Computed values

monoclinic LiMnI4 (P2/m)
functional: rev-vdW-DF2
mean density of states in a window of roughly ±0.2 eV centred on EF: 0.321 states/eV per atom
spin polarisation near the Fermi level: 97.38 %
largest single-site spin moment (m_max): 3.789 μB

tetragonal Au8Ge (I4/mmm)
functional: PET-MAD-S 1.6 (machine-learned potential)
elastic tensor component C44: 13.62 GPa
Poisson's ratio (Hill): 0.444

tetragonal CrIr4 (I4/m)
functional: DFT (PBEsol)
ΔHf: -0.12 eV/atom

Ba5AgZn4 (P4/mmm)
functional: PET-MAD-S 1.6 (machine-learned potential)
remark: without LO-TO splitting
ω_max(Γ): 112 cm⁻¹